Relaxed structures from a DFT study of Nb on Ge's site in Ge4Se3S (P-1)

They can include metastable forms and reference structures, such as a clean host or a free molecule. Learned potentials proposed many of the starting structures, and made any amorphous part.

A periodic cell (Ge31NbS8Se24, charge +2, atomic moments summing to 0.7 μB), relaxed in r2SCAN+rVV10 with forces of up to 0.19 eV/Å left:
64
Lattice="-11.7588 0.0165 -0.0215 3.5389 -2.9523 -10.8487 -3.7098 -11.5476 0.0072" pbc="T T T"
Ge -3.578 -10.484 -9.596
Ge -5.948 -13.373 -9.486
Ge -1.099 -7.708 -9.502
Ge -6.978 -7.588 -9.514
Ge -11.726 -13.416 -9.392
Ge -9.329 -10.569 -9.38
Ge 1.383 -4.858 -9.387
Se -3.624 -7.971 -9.252
Ge -4.495 -4.712 -9.347
Se -6.068 -10.857 -9.196
Se -9.477 -8.018 -9.223
Se -1.134 -5.173 -9.209
Se -7.029 -5.042 -9.167
Se -2.444 -13.836 -9.125
Se -0.112 -10.932 -9.087
Se -8.386 -13.755 -8.971
S -3.137 -10.847 -7.181
S -8.927 -10.799 -6.989
Se -0.685 -8.052 -6.957
Se -6.551 -7.912 -7.004
S -9.973 -5.177 -7.046
S -4.019 -5.137 -7.003
Se -1.619 -2.222 -6.944
Ge -2.918 -13.168 -6.775
Se -7.685 -2.179 -6.811
Ge -0.815 -10.544 -6.707
Ge -6.53 -10.441 -6.674
Ge -9.892 -7.614 -6.712
Ge -4.009 -7.558 -6.717
Ge -7.616 -4.8 -6.669
Ge -1.605 -4.812 -6.706
Ge -8.872 -13.148 -6.401
Nb -12.861 -12.765 -4.581
Ge -2.907 -1.316 -4.368
Ge -7.921 -6.931 -4.173
Ge -5.364 -4.047 -4.247
Ge -4.297 -9.752 -4.11
Ge -10.273 -9.638 -4.136
Ge -2.06 -6.918 -4.101
Ge 0.262 -4.034 -4.108
Se -10.29 -12.213 -3.979
Se -3.942 -12.323 -3.895
Se -5.395 -6.568 -3.862
S -9.106 -3.514 -3.912
S -7.879 -9.328 -3.836
S -1.953 -9.33 -3.771
Se -11.316 -6.514 -3.817
S -2.979 -3.671 -3.831
Se -9.283 -0.715 -1.942
Se -5.959 -3.588 -1.764
Se -3.476 -0.733 -1.847
Se -8.375 -6.406 -1.67
Se -4.878 -9.415 -1.634
Se -10.751 -9.339 -1.621
Se -2.491 -6.497 -1.595
Se -11.835 -3.6 -1.619
Ge -7.395 -9.776 -1.489
Ge -8.459 -3.878 -1.51
Ge -5.984 -1.082 -1.468
Ge -13.232 -9.757 -1.437
Ge -4.995 -6.868 -1.354
Ge -2.612 -3.932 -1.405
Ge -10.872 -6.799 -1.312
Ge -0.001 -1.099 -1.338

A periodic cell (Ge31NbS8Se24, charge +3), relaxed in r2SCAN+rVV10 with forces of up to 0.23 eV/Å left:
64
Lattice="-11.7588 0.0165 -0.0215 3.5389 -2.9523 -10.8487 -3.7098 -11.5476 0.0072" pbc="T T T"
Ge -3.6 -10.498 -9.575
Ge -5.986 -13.351 -9.451
Ge -1.117 -7.666 -9.536
Ge -7.014 -7.579 -9.504
Ge -11.732 -13.382 -9.397
Ge -9.351 -10.559 -9.377
Ge 1.363 -4.837 -9.391
Se -3.653 -7.957 -9.286
Ge -4.522 -4.67 -9.307
Se -6.089 -10.843 -9.158
Se -9.502 -8.006 -9.214
Se -1.163 -5.131 -9.222
Se -7.059 -5.026 -9.181
Se -2.455 -13.813 -9.127
Se -0.13 -10.901 -9.109
Se -8.41 -13.732 -8.868
S -3.126 -10.832 -7.161
S -8.973 -10.766 -6.965
Se -0.725 -7.998 -6.997
Se -6.595 -7.884 -6.995
S -9.997 -5.145 -7.049
S -4.035 -5.133 -6.973
Se -1.606 -2.214 -6.931
Ge -2.915 -13.143 -6.792
Se -7.729 -2.175 -6.782
Ge -0.781 -10.491 -6.709
Ge -9.945 -7.571 -6.715
Ge -4.053 -7.544 -6.713
Ge -7.636 -4.801 -6.698
Ge -1.607 -4.82 -6.721
Ge -6.575 -10.417 -6.638
Ge -8.948 -13.088 -6.322
Nb -9.201 -1.378 -4.505
Ge -2.921 -1.351 -4.448
Ge -5.358 -4.096 -4.31
Ge -7.945 -6.93 -4.184
Ge -4.303 -9.751 -4.099
Ge -10.332 -9.585 -4.122
Ge -2.108 -6.907 -4.073
Ge 0.113 -4.031 -4.067
Se -10.426 -12.205 -3.98
Se -3.875 -12.331 -3.903
Se -5.409 -6.605 -3.881
S -7.934 -9.327 -3.849
S -1.973 -9.304 -3.759
Se -11.355 -6.495 -3.803
S -2.983 -3.694 -3.845
S -9.134 -3.533 -3.825
Se -9.303 -0.729 -1.901
Se -3.537 -0.739 -1.924
Se -5.946 -3.607 -1.792
Se -4.917 -9.432 -1.635
Se -10.791 -9.342 -1.607
Se -8.376 -6.492 -1.644
Se -2.526 -6.478 -1.573
Se -11.859 -3.595 -1.591
Ge -7.44 -9.792 -1.492
Ge -6.02 -1.101 -1.462
Ge -13.281 -9.756 -1.441
Ge -5.025 -6.878 -1.357
Ge -2.652 -3.916 -1.395
Ge -10.893 -6.807 -1.287
Ge -0.021 -1.094 -1.335
Ge -8.345 -4.043 -1.195

A periodic cell (Ge31NbS8Se24, charge +3), relaxed in r2SCAN+rVV10 with forces of up to 0.16 eV/Å left:
64
Lattice="-11.7588 0.0165 -0.0215 3.5389 -2.9523 -10.8487 -3.7098 -11.5476 0.0072" pbc="T T T"
Ge -3.552 -10.486 -9.58
Ge -1.086 -7.713 -9.482
Ge -6.972 -7.573 -9.498
Ge -11.72 -13.409 -9.366
Ge -5.915 -13.379 -9.446
Ge -9.315 -10.548 -9.362
Ge 1.382 -4.84 -9.353
Se -3.602 -7.97 -9.251
Ge -4.515 -4.712 -9.334
Se -6.035 -10.86 -9.18
Se -9.467 -8.005 -9.172
Se -1.138 -5.179 -9.173
Se -2.431 -13.82 -9.084
Se -0.102 -10.926 -9.061
Se -7.039 -5.038 -9.126
Se -8.363 -13.755 -8.922
S -3.131 -10.829 -7.142
S -8.907 -10.796 -6.97
Se -6.54 -7.927 -6.999
S -9.995 -5.169 -7.011
S -4.016 -5.142 -7.004
Se -0.674 -8.088 -6.91
Se -1.609 -2.233 -6.912
Se -7.711 -2.154 -6.776
Ge -2.922 -13.143 -6.744
Ge -0.812 -10.571 -6.698
Ge -6.501 -10.441 -6.664
Ge -9.881 -7.595 -6.663
Ge -4.003 -7.568 -6.721
Ge -1.621 -4.827 -6.689
Ge -7.64 -4.768 -6.623
Ge -8.895 -13.132 -6.409
Nb -12.863 -12.65 -4.487
Ge -5.377 -4.048 -4.262
Ge -2.956 -1.317 -4.339
Ge -7.887 -6.889 -4.158
Ge -4.272 -9.781 -4.082
Ge -10.237 -9.517 -4.089
Ge -2 -7.017 -4.146
Ge 0.177 -4.019 -4.08
Se -10.422 -12.108 -3.977
S -9.153 -3.38 -3.961
Se -3.944 -12.338 -3.867
Se -5.379 -6.544 -3.853
S -1.884 -9.464 -3.776
S -7.862 -9.289 -3.805
Se -11.29 -6.487 -3.799
S -3.01 -3.662 -3.816
Se -9.316 -0.734 -1.865
Se -6.026 -3.522 -1.787
Se -3.526 -0.722 -1.838
Se -8.372 -6.361 -1.668
Se -4.848 -9.425 -1.608
Se -10.723 -9.33 -1.58
Se -2.463 -6.544 -1.621
Se -11.861 -3.613 -1.587
Ge -7.374 -9.756 -1.46
Ge -8.505 -3.831 -1.526
Ge -6.04 -1.032 -1.455
Ge -13.213 -9.757 -1.407
Ge -2.626 -3.997 -1.386
Ge -4.96 -6.882 -1.35
Ge -10.844 -6.782 -1.276
Ge -0.041 -1.099 -1.301

A periodic cell (Ge31NbS8Se24, charge +2, atomic moments summing to 0.7 μB), relaxed in r2SCAN+rVV10 with forces of up to 0.19 eV/Å left:
64
Lattice="-11.7588 0.0165 -0.0215 3.5389 -2.9523 -10.8487 -3.7098 -11.5476 0.0072" pbc="T T T"
Ge -3.579 -10.473 -9.639
Ge -5.936 -13.374 -9.5
Ge -1.091 -7.713 -9.507
Ge -6.967 -7.582 -9.53
Ge -11.721 -13.438 -9.392
Ge -9.321 -10.567 -9.394
Ge 1.388 -4.859 -9.379
Ge -4.497 -4.715 -9.365
Se -3.615 -7.964 -9.276
Se -6.062 -10.856 -9.22
Se -9.468 -8.016 -9.238
Se -1.125 -5.187 -9.198
Se -7.029 -5.042 -9.168
Se -2.444 -13.833 -9.131
Se -0.106 -10.952 -9.104
Se -8.382 -13.752 -8.998
S -3.141 -10.839 -7.214
S -8.914 -10.799 -7.006
Se -6.544 -7.918 -7.019
S -9.971 -5.186 -7.044
S -4.022 -5.125 -7.022
Se -1.622 -2.211 -6.954
Se -0.67 -8.083 -6.95
Ge -2.924 -13.153 -6.781
Se -7.681 -2.172 -6.822
Ge -0.826 -10.571 -6.738
Ge -6.514 -10.444 -6.692
Ge -9.869 -7.629 -6.723
Ge -4.006 -7.55 -6.741
Ge -7.619 -4.795 -6.652
Ge -1.617 -4.796 -6.7
Ge -8.865 -13.152 -6.44
Nb -12.857 -12.675 -4.578
Ge -2.929 -1.309 -4.338
Ge -1.991 -6.997 -4.17
Ge -7.891 -6.917 -4.191
Ge -5.382 -4.02 -4.241
Ge -4.26 -9.781 -4.128
Ge -10.231 -9.604 -4.135
Ge 0.273 -4.02 -4.118
Se -10.294 -12.17 -3.985
S -9.105 -3.472 -3.956
Se -3.968 -12.333 -3.876
S -7.836 -9.318 -3.85
Se -5.377 -6.544 -3.876
S -1.887 -9.433 -3.795
Se -11.275 -6.51 -3.833
S -2.994 -3.669 -3.839
Se -9.282 -0.74 -1.917
Se -5.978 -3.558 -1.769
Se -3.478 -0.727 -1.832
Se -4.845 -9.416 -1.658
Se -2.458 -6.537 -1.654
Se -8.362 -6.38 -1.696
Se -10.716 -9.338 -1.62
Se -11.836 -3.613 -1.624
Ge -7.366 -9.762 -1.503
Ge -8.486 -3.845 -1.547
Ge -5.997 -1.053 -1.475
Ge -13.194 -9.776 -1.427
Ge -4.959 -6.877 -1.381
Ge -2.602 -3.981 -1.424
Ge -10.848 -6.795 -1.322
Ge -0.008 -1.114 -1.311

A periodic cell (Ge31NbS8Se24, charge +2, atomic moments summing to 0.7 μB), relaxed in r2SCAN+rVV10 with forces of up to 0.21 eV/Å left:
64
Lattice="-11.7588 0.0165 -0.0215 3.5389 -2.9523 -10.8487 -3.7098 -11.5476 0.0072" pbc="T T T"
Ge -3.609 -10.454 -9.622
Ge -5.972 -13.366 -9.478
Ge -1.124 -7.697 -9.483
Ge -7.001 -7.56 -9.504
Ge -11.758 -13.426 -9.365
Ge -9.353 -10.546 -9.379
Se -3.645 -7.945 -9.258
Ge 1.348 -4.847 -9.346
Ge -4.542 -4.7 -9.339
Se -6.092 -10.845 -9.204
Se -9.504 -7.998 -9.215
Se -1.165 -5.177 -9.162
Se -2.483 -13.822 -9.105
Se -0.14 -10.937 -9.085
Se -7.069 -5.027 -9.127
Se -8.421 -13.733 -8.982
S -3.183 -10.819 -7.194
S -8.947 -10.78 -6.993
Se -6.571 -7.911 -6.998
S -10.013 -5.168 -7.011
S -4.061 -5.114 -7
Se -0.694 -8.086 -6.92
Se -1.671 -2.201 -6.931
Ge -2.972 -13.136 -6.757
Se -7.725 -2.145 -6.798
Ge -0.87 -10.568 -6.724
Ge -6.543 -10.435 -6.678
Ge -9.892 -7.614 -6.698
Ge -4.039 -7.541 -6.723
Ge -1.661 -4.785 -6.663
Ge -7.667 -4.767 -6.597
Ge -8.905 -13.134 -6.434
Nb -12.901 -12.588 -4.545
Ge -2.98 -1.289 -4.297
Ge -1.979 -7.023 -4.197
Ge -7.92 -6.886 -4.159
Ge -5.421 -3.992 -4.206
Ge -4.293 -9.783 -4.115
Ge -10.264 -9.558 -4.101
Ge 0.259 -3.986 -4.103
Se -10.337 -12.123 -3.958
Se -5.408 -6.515 -3.853
S -9.131 -3.424 -3.94
Se -4.027 -12.323 -3.839
S -1.896 -9.497 -3.792
S -7.87 -9.289 -3.821
Se -11.283 -6.486 -3.819
S -3.032 -3.65 -3.817
Se -9.323 -0.733 -1.871
Se -3.519 -0.705 -1.798
Se -2.469 -6.552 -1.666
Se -8.392 -6.346 -1.673
Se -6.021 -3.525 -1.74
Se -4.872 -9.403 -1.643
Se -10.751 -9.314 -1.589
Se -11.866 -3.605 -1.605
Ge -7.396 -9.736 -1.479
Ge -8.533 -3.802 -1.529
Ge -6.043 -1.025 -1.453
Ge -13.232 -9.763 -1.403
Ge -4.97 -6.869 -1.368
Ge -2.626 -3.996 -1.408
Ge -10.879 -6.769 -1.302
Ge -0.048 -1.103 -1.272

A periodic cell (Ge31NbS8Se24, charge -2, atomic moments summing to 0.7 μB), relaxed in r2SCAN+rVV10 with forces of up to 0.12 eV/Å left:
64
Lattice="-11.7588 0.0165 -0.0215 3.5389 -2.9523 -10.8487 -3.7098 -11.5476 0.0072" pbc="T T T"
Ge -6.964 -7.679 -9.58
Ge -11.713 -13.458 -9.471
Ge -3.531 -10.466 -9.522
Ge -1.068 -7.697 -9.465
Ge -5.765 -13.457 -9.427
Ge -9.372 -10.611 -9.386
Ge -4.402 -4.825 -9.37
Ge 1.427 -4.818 -9.388
Se -3.619 -7.927 -9.278
Se -6.029 -10.921 -9.233
Se -9.471 -8.066 -9.21
Se -6.956 -5.144 -9.239
Se -8.268 -13.829 -9.129
Se -1.082 -5.163 -9.149
Se -2.4 -13.814 -9.049
Se -0.129 -10.997 -8.994
S -3.237 -10.749 -7.155
Se -6.516 -8.022 -7.061
S -9.885 -5.23 -7.062
S -8.876 -10.915 -7.034
Se -0.695 -8.098 -6.95
S -4.009 -5.154 -7.011
Se -7.5 -2.336 -6.937
Se -1.546 -2.238 -6.907
Ge -6.48 -10.544 -6.722
Ge -9.933 -7.645 -6.671
Ge -3.98 -7.585 -6.738
Ge -7.486 -4.925 -6.717
Ge -8.682 -13.31 -6.619
Ge -2.738 -13.141 -6.586
Ge -0.936 -10.761 -6.571
Ge -1.565 -4.798 -6.622
Nb -8.899 -1.443 -4.903
Ge -10.959 -3.498 -4.538
Ge -10.316 -9.771 -4.156
Ge -7.953 -6.927 -4.159
Ge -6.998 -12.623 -4.065
Ge -2 -6.928 -4.131
Ge -5.463 -3.905 -4.091
Ge -4.534 -9.651 -4.042
S -8.714 -3.792 -4.019
Se -10.18 -12.32 -3.932
Se -11.299 -6.635 -3.903
Se -4.533 -12.166 -3.782
S -7.905 -9.334 -3.799
S -2.127 -9.325 -3.802
Se -5.424 -6.468 -3.843
S -3.09 -3.502 -3.775
Se -9.497 -0.787 -2.283
Se -11.787 -3.544 -1.823
Se -10.801 -9.488 -1.657
Se -8.432 -6.47 -1.667
Ge -13.32 -9.927 -1.563
Se -4.976 -9.295 -1.554
Se -2.504 -6.42 -1.633
Ge -8.537 -3.904 -1.593
Se -5.988 -3.576 -1.622
Se -3.707 -0.628 -1.578
Ge -10.959 -6.903 -1.47
Ge -7.518 -9.635 -1.42
Ge -2.509 -3.868 -1.438
Ge -0.096 -1.093 -1.389
Ge -6.225 -1.016 -1.407
Ge -5.019 -6.752 -1.35

A periodic cell (Ge31NbS8Se24, charge -3), relaxed in r2SCAN+rVV10 with forces of up to 0.14 eV/Å left:
64
Lattice="-11.7588 0.0165 -0.0215 3.5389 -2.9523 -10.8487 -3.7098 -11.5476 0.0072" pbc="T T T"
Ge -6.972 -7.733 -9.552
Ge -3.507 -10.516 -9.543
Ge -5.748 -13.514 -9.413
Ge -11.68 -13.448 -9.422
Ge -9.392 -10.624 -9.374
Ge -1.035 -7.701 -9.417
Ge -4.41 -4.875 -9.381
Ge 1.421 -4.776 -9.386
Se -6.014 -10.964 -9.269
Se -3.597 -7.968 -9.277
Se -8.268 -13.879 -9.154
Se -9.471 -8.082 -9.169
Se -6.963 -5.19 -9.243
Se -1.094 -5.144 -9.18
Se -2.376 -13.788 -9.045
Se -0.113 -11.012 -8.912
S -3.242 -10.768 -7.178
Se -6.498 -8.089 -7.054
S -9.884 -5.196 -7.065
S -8.831 -10.969 -7.041
S -4.004 -5.194 -7.028
Se -0.714 -8.046 -6.938
Se -7.482 -2.399 -6.888
Se -1.585 -2.271 -6.914
Ge -6.431 -10.614 -6.763
Ge -3.964 -7.627 -6.75
Ge -7.472 -4.981 -6.728
Ge -1.557 -4.824 -6.65
Ge -4.948 -1.822 -6.659
Ge -2.703 -13.066 -6.559
Ge -10.004 -7.6 -6.635
Ge -0.972 -10.95 -6.422
Nb -8.877 -1.448 -4.9
Ge -10.941 -3.462 -4.484
Ge -10.305 -9.768 -4.177
Ge -7.955 -6.912 -4.173
Ge -6.998 -12.603 -4.071
Ge -2.027 -6.888 -4.105
Ge -5.48 -3.879 -4.072
Ge -4.515 -9.635 -4.044
S -8.689 -3.842 -4.02
Se -10.162 -12.312 -3.932
Se -11.326 -6.59 -3.894
Se -4.53 -12.153 -3.776
S -7.895 -9.325 -3.797
S -2.127 -9.27 -3.76
Se -5.435 -6.448 -3.841
S -3.099 -3.48 -3.764
Se -9.486 -0.774 -2.3
Se -11.786 -3.522 -1.807
Se -10.798 -9.479 -1.678
Se -8.442 -6.462 -1.668
Se -4.972 -9.281 -1.56
Se -2.517 -6.371 -1.609
Ge -8.556 -3.898 -1.605
Se -5.999 -3.562 -1.609
Se -3.708 -0.609 -1.584
Ge -13.32 -9.904 -1.542
Ge -10.964 -6.902 -1.468
Ge -7.51 -9.614 -1.422
Ge -2.52 -3.819 -1.429
Ge -0.082 -1.06 -1.389
Ge -6.229 -0.996 -1.405
Ge -5.03 -6.736 -1.345

A periodic cell (Ge71NbS18Se54, charge +3), relaxed in r2SCAN+rVV10:
144
Lattice="7.2487 8.5952 -10.8559 7.1351 8.7137 10.8612 10.3895 -8.62 10.8881" pbc="T T T"
S 5.49 6.362 -7.043
Ge 7.846 6.713 -6.659
Ge 10.327 9.891 -6.467
Ge 10.119 7.541 -4.271
Ge 7.584 4.587 -4.168
Se 10.106 5.021 -3.868
S 12.468 7.962 -3.831
Se 9.436 8.021 -1.8
Se 11.841 10.879 -1.752
Se 7.109 5.121 -1.68
Se 4.721 2.154 -1.612
Se 10.598 2.183 -1.623
Se 13.004 5.092 -1.639
Ge 6.978 7.64 -1.529
Ge 9.328 10.534 -1.489
Ge 11.76 13.41 -1.474
Ge 2.198 1.807 -1.404
Ge 8.08 1.838 -1.404
Ge 13.939 1.864 -1.43
Ge 4.605 4.693 -1.351
Ge 10.494 4.722 -1.35
Ge 12.887 7.639 -1.444
Ge 14.271 4.016 1.231
Ge 11.979 1.086 1.348
Ge 10.855 6.841 1.321
Ge 6.012 1.085 1.4
Ge 8.46 3.927 1.405
Ge 16.731 6.813 1.358
Ge 13.298 9.717 1.386
Ge 15.657 12.651 1.355
Ge 17.865 1.056 1.502
Se 11.786 3.61 1.594
Se 8.344 6.472 1.588
Se 14.202 6.531 1.588
Se 16.67 9.343 1.64
Se 10.772 9.375 1.578
Se 13.139 12.264 1.606
Se 9.512 0.672 1.712
Se 15.381 0.674 1.708
Se 5.933 3.617 1.661
Se 15.569 15.19 1.728
Se 3.531 0.716 1.846
Se 17.735 3.563 1.779
S 14.685 3.658 3.658
S 4.199 -2.237 3.84
S 10.084 -2.24 3.81
S 8.925 3.598 3.787
Se 11.255 6.515 3.827
S 7.858 9.348 3.755
S 13.72 9.361 3.768
Se 10.174 12.255 3.818
Se 6.537 0.719 3.887
Se 12.493 0.699 3.908
S 3.047 3.663 3.866
Se 17.136 6.443 3.903
Se 16.067 12.277 3.858
Ge 14.896 1.334 4.045
Ge 6.594 -1.858 4.133
Ge 12.476 -1.929 4.127
Se 18.157 0.718 4.082
Ge 17.003 3.943 4.149
Ge 11.311 3.978 4.102
Ge 7.922 6.934 4.088
Ge 13.771 6.944 4.097
Ge 10.245 9.699 4.079
Ge 16.101 9.728 4.127
Ge 12.694 12.631 4.105
Ge 9.023 1.21 4.182
Ge 5.453 4.019 4.158
Nb 16.694 1.661 6.324
Ge 11.128 1.618 6.495
Ge 5.18 1.786 6.643
Ge 6.201 -3.98 6.715
Ge 8.662 -1.066 6.688
Ge 14.265 -1.136 6.727
Ge 7.6 4.789 6.721
Ge 13.563 4.811 6.708
Ge 19.339 4.948 6.719
Ge 15.816 7.664 6.748
Ge 18.272 10.563 6.738
Ge 12.026 -4.059 6.779
Ge 9.92 7.578 6.756
Ge 12.384 10.516 6.752
S 16.727 -0.576 6.925
Se 13.968 2.209 6.871
Se 19.159 2.33 6.86
Se 8.719 -3.594 7.002
Se 14.546 -3.623 7.031
S 11.08 -0.728 7.008
Se 7.685 2.228 6.982
S 9.985 5.152 7.018
S 15.905 5.228 7.031
Se 6.577 7.993 7.01
Se 12.46 7.965 7.001
Se 18.339 8.016 7.028
S 21.712 5.199 7.05
S 14.773 10.903 7.081
S 20.652 10.921 7.061
Se 16.574 2.195 8.914
Se 10.716 2.183 9.042
Se 8.181 -0.682 9.184
Se 14.019 -0.694 9.217
Se 7.046 5.106 9.213
Se 12.989 5.061 9.181
Se 18.841 5.14 9.218
Se 9.215 -6.434 9.272
Se 11.624 -3.547 9.266
Se 9.506 7.982 9.261
Se 15.386 8.001 9.253
Se 21.249 8.039 9.271
Ge 11.473 -0.994 9.43
Ge 14.085 1.844 9.44
Ge 10.465 4.705 9.359
Ge 16.346 4.748 9.384
Ge 9.111 -3.903 9.509
Ge 8.206 1.843 9.465
Ge 6.987 7.636 9.507
Ge 12.869 7.603 9.505
Ge 18.741 7.684 9.535
Ge 15.376 -1.77 12.205
Ge 14.3 4.005 12.205
Ge 20.181 3.969 12.201
Ge 11.945 1.083 12.284
Ge 17.823 1.072 12.28
Ge 16.771 6.845 12.314
Ge 22.645 6.8 12.337
Ge 13.035 -4.705 12.371
Se 15.291 0.77 12.447
Ge 10.85 6.919 12.363
Se 12.864 -2.158 12.498
Se 11.78 3.629 12.463
Se 17.663 3.614 12.451
Se 14.239 6.544 12.501
Se 20.117 6.516 12.504
Se 15.78 -2.068 14.709
S 12.371 0.717 14.651
Se 14.697 3.662 14.702
Ge 12.457 -1.7 14.985
Ge 14.762 1.108 14.957
Ge 11.373 4.044 14.962
Ge 17.234 4.036 14.963
Ge 14.441 -0.965 17.628
Ge 16.895 1.914 17.641
S 19.277 2.261 17.974

A periodic cell (Ge71NbS18Se54, charge +1, atomic moments summing to 1.4 μB), relaxed in r2SCAN+rVV10:
144
Lattice="7.2487 8.5952 -10.8559 7.1351 8.7137 10.8612 10.3895 -8.62 10.8881" pbc="T T T"
S 5.484 6.357 -7.009
Se 7.8 9.299 -6.805
Ge 7.852 6.69 -6.602
Ge 10.381 9.823 -6.531
Ge 7.552 4.616 -4.104
Ge 10.045 7.587 -4.128
Se 4.187 4.977 -3.831
Se 10.079 5.043 -3.836
S 12.432 7.974 -3.794
Se 9.457 7.982 -1.674
Se 11.88 10.864 -1.668
Se 4.72 2.147 -1.589
Se 10.59 2.184 -1.6
Se 7.105 5.1 -1.625
Se 12.997 5.093 -1.612
Ge 6.925 7.656 -1.507
Ge 9.34 10.51 -1.462
Ge 2.194 1.822 -1.391
Ge 8.061 1.862 -1.385
Ge 13.931 1.854 -1.41
Ge 12.88 7.644 -1.426
Ge 11.765 13.395 -1.447
Ge 4.607 4.689 -1.329
Ge 10.481 4.719 -1.334
Ge 14.274 4.003 1.288
Ge 10.847 6.838 1.346
Ge 6.02 1.08 1.397
Ge 11.973 1.076 1.388
Ge 8.467 3.925 1.43
Ge 16.737 6.792 1.401
Ge 13.3 9.707 1.418
Ge 15.654 12.641 1.374
Ge 17.853 1.058 1.533
Se 11.785 3.605 1.626
Se 8.334 6.47 1.619
Se 14.201 6.52 1.617
Se 10.773 9.372 1.619
Se 13.137 12.252 1.629
Se 9.496 0.673 1.707
Se 15.367 0.683 1.733
Se 5.937 3.613 1.672
Se 16.67 9.324 1.662
Se 15.551 15.169 1.749
Se 3.527 0.709 1.78
Se 17.711 3.561 1.847
S 14.666 3.656 3.694
S 4.175 -2.229 3.84
S 10.067 -2.24 3.837
S 8.918 3.581 3.81
S 7.854 9.346 3.781
S 13.73 9.353 3.796
Se 10.164 12.254 3.839
Se 6.496 0.713 3.889
Se 12.466 0.696 3.937
S 3.068 3.619 3.869
Se 11.254 6.508 3.854
Se 17.123 6.454 3.939
Se 16.073 12.255 3.871
Ge 14.884 1.311 4.089
Ge 11.301 3.964 4.135
Ge 7.914 6.928 4.112
Ge 13.774 6.931 4.125
Ge 10.238 9.703 4.113
Ge 16.116 9.712 4.149
Ge 12.688 12.633 4.128
Ge 6.561 -1.855 4.154
Ge 12.465 -1.919 4.164
Ge 8.998 1.171 4.185
Ge 16.983 3.948 4.245
Ge 5.462 3.989 4.172
Nb 16.732 1.687 6.233
Ge 11.177 1.686 6.594
Ge 8.693 -1.025 6.723
Ge 5.153 1.805 6.722
Ge 7.59 4.791 6.749
Ge 13.513 4.807 6.748
Ge 19.346 4.802 6.722
Ge 6.196 -3.971 6.752
Ge 12.06 -4.026 6.805
Ge 14.5 -1.104 6.753
Ge 9.911 7.577 6.772
Ge 15.78 7.657 6.795
Ge 12.371 10.527 6.771
Ge 18.251 10.557 6.767
Se 13.833 2.225 6.946
Se 19.294 2.242 6.903
Se 8.72 -3.572 7.022
S 16.849 -0.697 6.994
Se 7.681 2.23 6.999
Se 12.446 7.971 7.029
Se 18.312 8.016 7.048
S 11.098 -0.694 7.051
S 9.976 5.152 7.053
S 15.853 5.235 7.078
S 21.73 5.161 7.077
S 14.754 10.91 7.103
S 20.64 10.919 7.088
Se 16.554 2.219 8.892
Se 10.686 2.202 9.114
Se 8.178 -0.666 9.213
Se 14.037 -0.694 9.241
Se 7.049 5.113 9.241
Se 12.959 5.087 9.23
Se 18.839 5.119 9.219
Se 9.212 -6.429 9.294
Se 11.626 -3.544 9.291
Se 9.479 7.994 9.273
Se 15.355 8.034 9.287
Se 21.234 8.025 9.285
Ge 11.507 -0.985 9.447
Ge 10.443 4.726 9.407
Ge 16.335 4.715 9.417
Ge 9.113 -3.889 9.524
Ge 14.106 1.846 9.493
Ge 8.171 1.858 9.486
Ge 6.964 7.64 9.529
Ge 12.843 7.627 9.536
Ge 18.723 7.648 9.54
Ge 15.365 -1.789 12.231
Ge 14.298 3.998 12.225
Ge 20.172 3.972 12.214
Ge 11.946 1.067 12.31
Ge 17.822 1.065 12.294
Ge 16.761 6.844 12.335
Ge 13 -4.703 12.392
Ge 22.632 6.809 12.375
Ge 10.826 6.897 12.357
Se 12.847 -2.158 12.535
Se 15.29 0.755 12.475
Se 11.782 3.613 12.49
Se 17.657 3.611 12.479
Se 14.228 6.536 12.527
Se 20.103 6.517 12.527
Se 15.775 -2.089 14.739
S 12.375 0.717 14.68
Se 14.698 3.655 14.728
Ge 12.441 -1.708 15.029
Ge 14.764 1.1 14.982
Ge 17.232 4.041 14.988
Ge 11.362 4.054 14.985
Ge 14.424 -1.009 17.646
Ge 16.883 1.926 17.663
Se 16.949 -0.623 17.92
S 19.266 2.275 17.989
